First-principles data

When the (110) surface of Y4ZnAl (P4/mmm) (9.9 Å film) is calculated with r²SCAN, the surface energy σ is 1.05 J/m2. We ran GGA-PBEsol on the (112̄0) surface of TlCdSbCl₆ (P312) (film 13.7 angstroms in thickness) and found that its surface energy σ is 0.14 J/m2. When the (001) surface of Pd₅Ag₂ (C2/c) (film 3.6 angstroms in thickness) is calculated with rev-vdW-DF2 (remark: doubtful: it includes the strain energy of another functional's geometry), the surface energy σ is 1.70 J/m2. We ran HSE on the (100) surface of Ta4AlGe (I422) (12.5 Å film) (remark: doubtful: it includes the strain energy of another functional's geometry) and found that its surface energy σ is 2.92 J/m2. We ran GGA-PBEsol on the (010) surface of La₂RuFeSi₄ (Amm2) (film 6.3 angstroms in thickness) and found that its surface energy σ is 1.84 J/m2. When the (101̄0) surface of AgSnCl₃ (R3̄) (film 4.1 angstroms in thickness) is calculated with r²SCAN, the surface energy σ is 0.07 J/m2. When the (110) surface of Sc₂HfCu (P4/mmm) (film 4.4 angstroms in thickness) is calculated with r²SCAN, the surface energy σ is 1.28 J/m2. When the (100) surface of Ti₅PtZn₂ (I4/mmm) (film 5.7 angstroms in thickness) is calculated with HSE (remark: doubtful: it includes the strain energy of another functional's geometry), the surface energy σ is 1.93 J/m2.